Task: estimate the DD-PBE0 on HSE06 geometries result for a Ta_Hf-Y_Hf pair in ferroelectric orthorhombic HfO2 (charge -1, spin 1/2, about C1 symmetry, nucleus: Hf with 7 O at 2.03 to 2.24 Å, 3.39 Å from the atom with the most spin) (remark: hardly checked against measurements for such a metal; the electron may be partly the host's own; the isotropic part lacks core polarization).
Answer: Hf-177 isotropic HFCC 8.21 MHz and ¹⁷⁷Hf dipolar HFC A_dip (A∥ = A_iso + 2A_dip) -0.30 MHz